Computed values

compound  symmetry  case  method  remark  result
Li2ScTlS2Se2  P1  -0.75% uniaxial strain along [010]  GGA-PBEsol  without LO-TO splitting  maximum zone-center phonon frequency (no LO-TO splitting) 366 cm^-1
CsPbO6I  P312  -  SevenNet-0 (machine-learned potential)  -  ΔHf -0.86 eV per atom
SnGeSSe  R3m  -  WC+SOC  doubtful: the gap is so narrow that the bands may be inverted  hole effective mass (harmonic mean over directions) 0.298 m0
Mg2GaSi  Amm2  -  GGA-PBEsol  -  lowest optical-branch frequency at the BZ center (negative for an imaginary mode) 123.5 cm^-1